DFT results

Au2AgAl (P4/mmm) was studied in r²SCAN, where its states at the Fermi level per eV per atom of its element (Au 5d) equals 0.072, its states at the Fermi level per eV per atom of its element (Ag 4d) equals 0.044 and its states at the Fermi level per eV per atom of its element (Al 3p) equals 0.27.
Sc3Te (Cmcm) was studied in r²SCAN, where its states at the Fermi level per eV per atom of its element (Sc 3d) equals 0.84, its states at the Fermi level per eV per atom of its element (Te 5s) equals 0.008 and its states at the Fermi level per eV per atom of its element (Te 5p) equals 0.057.
Ti6ZnTe2 (P-62m) was studied in r²SCAN, where its states at the Fermi level per eV per atom of its element (Ti 3d) equals 0.63, its states at the Fermi level per eV per atom of its element (Zn 3d) equals 0.017, its states at the Fermi level per eV per atom of its element (Te 5s) equals 0.002 and its states at the Fermi level per eV per atom of its element (Te 5p) equals 0.040.
Within r²SCAN, Ba2Pt3NbO12 (C2) is found to have a states at the Fermi level per eV per atom of its element (Ba 5d) of 0.033, a states at the Fermi level per eV per atom of its element (Pt 5d) of 0.35, a states at the Fermi level per eV per atom of its element (Nb 4d) of 0.017 and a states at the Fermi level per eV per atom of its element (O 2p) of 0.19.
SrPtGe3 (I4mm) was studied in r²SCAN, where its states at the Fermi level per eV per atom of its element (Sr 4d) equals 0.17, its states at the Fermi level per eV per atom of its element (Pt 5d) equals 0.22, its states at the Fermi level per eV per atom of its element (Ge 4s) equals 0.041 and its states at the Fermi level per eV per atom of its element (Ge 4p) equals 0.30.
MnSb3 (Pnma) was studied in r²SCAN, where its states at the Fermi level per eV per atom of its element (Mn 3d) equals 0.32, its states at the Fermi level per eV per atom of its element (Sb 5s) equals 0.038 and its states at the Fermi level per eV per atom of its element (Sb 5p) equals 0.29.
CaAlC (R-3m) was studied in r²SCAN+rVV10, where its states at the Fermi level per eV per atom of its element (Ca 3d) equals 0.47, its states at the Fermi level per eV per atom of its element (Al 3p) equals 0.083 and its states at the Fermi level per eV per atom of its element (C 2p) equals 0.033.
Within r²SCAN, La21Cr8Sn7C12 (R3m) is found to have a states at the Fermi level per eV per atom of its element (La 5d) of 0.23, a states at the Fermi level per eV per atom of its element (La 4f) of 0.022, a states at the Fermi level per eV per atom of its element (Cr 3d) of 0.25, a states at the Fermi level per eV per atom of its element (Sn 5s) of 0.002, a states at the Fermi level per eV per atom of its element (Sn 5p) of 0.078 and a states at the Fermi level per eV per atom of its element (C 2p) of 0.045.